* am-InGaZnO4, Ga atom (bonded to 4 O; 3.93 Å from the defect) at an O vacancy (charge 0; the missing O was bonded to 2 Ga and 1 Zn; nearest metals Ga at 1.3 Å, Zn at 1.9 Å, Ga at 2.5 Å, Ga at 3.1 Å and Zn at 3.4 Å): r²SCAN (remark: such values missed their lab check; a learned potential made the glass) ⁷¹Ga quadrupole coupling C_Q (eQV_zz/h) -11.1 MHz, EFG tensor asymmetry 0.20